amorphous indium-gallium oxide (1:1 In:Ga), In atom (bonded to 5 O; 2.80 Å from the defect) at interstitial H (charge -1; as H on metal; nearest metals In at 1.7 Å, Ga at 2.7 Å, In at 2.8 Å, Ga at 2.8 Å and Ga at 3.4 Å)
functional: r²SCAN
remark: such values missed their lab check, which had only other elements; a learned potential made the glass; usually not the lowest form at this charge
C_Q(¹¹⁵In): 161 MHz
η (EFG): 0.81

a-InGaZnO (In:Ga:Zn = 2:3:1), In atom (bonded to 5 O at 2.07 to 2.17 Å) (the higher in coupling of 2 such), no defects, quench #5
functional: r²SCAN
remark: such values missed their lab check, which had only other elements; a learned potential made the glass
C_Q(¹¹⁵In): 150 MHz
η (EFG): 0.29

amorphous indium-zinc oxide (5:1 In:Zn), In atom (bonded to 5 O; to 6 O without the defect; 2.52 Å from the defect) at an O vacancy (charge +2; the missing O was bonded to 4 In; nearest metals In at 2.4 Å, In at 2.4 Å, In at 2.5 Å, In at 2.6 Å and Zn at 3.7 Å)
functional: LAK on r²SCAN geometries
remark: such values missed their lab check, which had only other elements; a learned potential made the glass
C_Q(¹¹⁵In): 295 MHz

amorphous In-Ga-Zn oxide (In:Ga:Zn = 5:1:3), In atom (bonded to 5 O at 2.05 to 2.41 Å), defect-free, quenched sample 6
functional: r²SCAN
remark: such values missed their lab check, which had only other elements; a learned potential made the glass
C_Q(¹¹⁵In): -246 MHz
η (EFG): 0.64

amorphous indium-zinc oxide (1:2 In:Zn), In atom (bonded to 6 O at 2.11 to 2.29 Å), no defects, quench #6
functional: r²SCAN
remark: such values missed their lab check, which had only other elements; a learned potential made the glass
C_Q(¹¹⁵In): -135 MHz
η (EFG): 0.41

a-InGaZnO (In:Ga:Zn = 2:1:3), In atom (bonded to 6 O; 3.79 Å from the defect) at an O vacancy holding one H (charge -1; as H on metal; the missing O was bonded to 1 In, 1 Ga and 1 Zn; nearest metals Zn at 1.7 Å, Ga at 1.7 Å, In at 2.3 Å, In at 2.8 Å and Zn at 3.2 Å)
functional: r²SCAN
remark: such values missed their lab check, which had only other elements; a learned potential made the glass; it may ionize in a larger cell; metals trap two of the electrons, and in HSE06 such forms are almost never as stable as charge +1; the sign means little, as η is near 1
C_Q(¹¹⁵In): 214 MHz
η (EFG): 0.97

a-InGaZnO (In:Ga:Zn = 3:1:1), In atom (bonded to 5 O; to 6 O without the defect; 2.60 Å from the defect) at an O vacancy holding one H (charge +1; as H on metal; the missing O was bonded to 2 In and 1 Ga; nearest metals Ga at 1.8 Å, In at 2.1 Å, In at 2.6 Å, In at 3.2 Å and In at 3.7 Å)
functional: r²SCAN
remark: such values missed their lab check, which had only other elements; a learned potential made the glass
C_Q(¹¹⁵In): 250 MHz
η (EFG): 0.31

amorphous indium-zinc oxide (2:1 In:Zn), In atom (bonded to 5 O and 1 H; to 5 O without the defect; 2.08 Å from the defect) at interstitial H (charge -1; as H on metal; nearest metals In at 1.8 Å, In at 2.1 Å, In at 2.4 Å, Zn at 3.0 Å and Zn at 3.1 Å)
functional: r²SCAN
remark: such values missed their lab check, which had only other elements; a learned potential made the glass; usually not the lowest form at this charge
C_Q(¹¹⁵In): 371 MHz
η (EFG): 0.53

amorphous indium-gallium oxide (3:1 In:Ga), In atom (bonded to 6 O; 3.29 Å from the defect) at interstitial H (charge -1; as H on metal; nearest metals In at 1.8 Å, Ga at 2.1 Å, In at 2.7 Å, In at 2.9 Å and In at 3.3 Å)
functional: HSE06 on r²SCAN geometries
remark: such values missed their lab check, which had only other elements; a learned potential made the glass; usually not the lowest form at this charge
C_Q(¹¹⁵In): -196 MHz

a-InGaZnO (In:Ga:Zn = 4:2:3), In atom (bonded to 4 O; to 5 O without the defect; 2.52 Å from the defect) at an O vacancy with one H 2.8 Å away (charge -1; as H on metal; the missing O was bonded to 3 In; the metals nearest to the vacant site are In at 1.9 Å, In at 2.0 Å, In at 2.5 Å, In at 3.1 Å and In at 3.2 Å)
functional: LAK on r²SCAN geometries
remark: such values missed their lab check, which had only other elements; a learned potential made the glass; metals trap two of the electrons, and in HSE06 such forms are almost never as stable as charge +1
C_Q(¹¹⁵In): 250 MHz

a-InGaZnO (In:Ga:Zn = 3:2:1), In atom (bonded to 5 O; to 6 O without the defect; 2.56 Å from the defect) at an O vacancy (charge 0; the missing O was bonded to 3 In and 1 Ga; nearest metals Ga at 1.6 Å, In at 2.0 Å, In at 2.6 Å, In at 2.6 Å and In at 3.6 Å)
functional: LAK on r²SCAN geometries
remark: such values missed their lab check, which had only other elements; a learned potential made the glass
C_Q(¹¹⁵In): 206 MHz

amorphous In-Ga oxide (In:Ga = 2:1), In atom (bonded to 5 O; 2.84 Å from the defect) at interstitial H (charge +1; as a hydroxyl; nearest metals Ga at 2.5 Å, In at 2.7 Å, In at 2.8 Å, Ga at 3.1 Å and In at 3.1 Å)
functional: HSE06 on r²SCAN geometries
remark: such values missed their lab check, which had only other elements; a learned potential made the glass; includes a lasting rearrangement of the glass
C_Q(¹¹⁵In): -232 MHz

amorphous indium-zinc oxide (1:1 In:Zn), In atom (bonded to 5 O; 3.63 Å from the defect) at an O vacancy (charge +2; the missing O was bonded to 4 In; nearest metals In at 2.2 Å, In at 2.3 Å, In at 2.4 Å, In at 2.8 Å and Zn at 3.2 Å)
functional: r²SCAN
remark: such values missed their lab check, which had only other elements; a learned potential made the glass
C_Q(¹¹⁵In): 316 MHz
η (EFG): 0.65

amorphous InGaZnO4, In atom (bonded to 4 O and 1 H; to 4 O without the defect; 1.81 Å from the defect) at an O vacancy with one H 3.5 Å away (charge -1; as H on metal; the missing O was bonded to 3 In and 1 Ga; the metals nearest to the vacant site are In at 1.6 Å, In at 1.8 Å, In at 2.2 Å, Zn at 3.5 Å and Ga at 3.6 Å)
functional: r²SCAN
remark: such values missed their lab check, which had only other elements; a learned potential made the glass; metals trap two of the electrons, and in HSE06 such forms are almost never as stable as charge +1
C_Q(¹¹⁵In): -189 MHz
η (EFG): 0.25

amorphous In-Ga-Zn oxide (In:Ga:Zn = 1:4:1), In atom (bonded to 6 O; 2.76 Å from the defect) at interstitial H (charge +1; as a hydroxyl; nearest metals Ga at 2.2 Å, Zn at 2.4 Å, Ga at 2.7 Å, In at 2.8 Å and In at 2.9 Å)
functional: r²SCAN
remark: such values missed their lab check, which had only other elements; a learned potential made the glass
C_Q(¹¹⁵In): 127 MHz
η (EFG): 0.49

a-InGaZnO (In:Ga:Zn = 4:1:1), In atom (bonded to 6 O; 3.92 Å from the defect) at an O vacancy (charge 0; the missing O was bonded to 2 In, 1 Ga and 1 Zn; nearest metals Zn at 1.7 Å, Ga at 2.0 Å, In at 2.4 Å, In at 2.6 Å and Ga at 3.2 Å)
functional: r²SCAN
remark: such values missed their lab check, which had only other elements; a learned potential made the glass
C_Q(¹¹⁵In): 138 MHz
η (EFG): 0.57

amorphous In-Ga-Zn oxide (In:Ga:Zn = 5:1:6), In atom (bonded to 6 O; 3.90 Å from the defect) at an O vacancy holding one H (charge +1; as H on metal; the missing O was bonded to 1 In and 2 Zn; nearest metals Zn at 1.9 Å, Zn at 2.0 Å, In at 2.3 Å, Zn at 2.8 Å and Zn at 3.1 Å)
functional: HSE06 on r²SCAN geometries
remark: such values missed their lab check, which had only other elements; a learned potential made the glass; includes a lasting rearrangement of the glass
C_Q(¹¹⁵In): 109 MHz

a-InGaZnO (In:Ga:Zn = 1:2:1), In atom (bonded to 6 O; 3.00 Å from the defect) at interstitial H (charge +1; as a hydroxyl; nearest metals Ga at 2.5 Å, Ga at 2.5 Å, Zn at 2.9 Å, In at 3.0 Å and In at 3.9 Å)
functional: r²SCAN
remark: such values missed their lab check, which had only other elements; a learned potential made the glass
C_Q(¹¹⁵In): 217 MHz
η (EFG): 0.66

amorphous indium-gallium oxide (1:2 In:Ga), In atom (bonded to 5 O; to 6 O without the defect; 2.40 Å from the defect) at an O vacancy (charge +2; the missing O was bonded to 2 In and 1 Ga; nearest metals Ga at 2.1 Å, In at 2.2 Å, In at 2.4 Å, Ga at 2.9 Å and Ga at 3.4 Å)
functional: HSE06 on r²SCAN geometries
remark: such values missed their lab check, which had only other elements; a learned potential made the glass
C_Q(¹¹⁵In): 229 MHz

a-InGaZnO (In:Ga:Zn = 1:1:2), In atom (bonded to 5 O; 2.70 Å from the defect) at interstitial H (charge +1; as a hydroxyl; nearest metals Ga at 2.5 Å, Zn at 2.6 Å, Ga at 2.7 Å, In at 2.7 Å and In at 2.8 Å)
functional: HSE06 on r²SCAN geometries
remark: such values missed their lab check, which had only other elements; a learned potential made the glass; includes a lasting rearrangement of the glass
C_Q(¹¹⁵In): 314 MHz

amorphous In2O3, In atom (bonded to 5 O; 3.58 Å from the defect) at interstitial H (charge -1; as H on metal; nearest metals In at 1.9 Å, In at 2.8 Å, In at 2.8 Å, In at 3.1 Å and In at 3.5 Å)
functional: LAK on r²SCAN geometries
remark: such values missed their lab check, which had only other elements; a learned potential made the glass; usually not the lowest form at this charge
C_Q(¹¹⁵In): 280 MHz

a-InGaZnO (In:Ga:Zn = 1:3:6), In atom (bonded to 6 O; 3.37 Å from the defect) at interstitial H (charge +1; as a hydroxyl; nearest metals Ga at 2.4 Å, Ga at 2.5 Å, Zn at 2.8 Å, In at 3.4 Å and Zn at 3.5 Å)
functional: LAK on r²SCAN geometries
remark: such values missed their lab check, which had only other elements; a learned potential made the glass
C_Q(¹¹⁵In): 103 MHz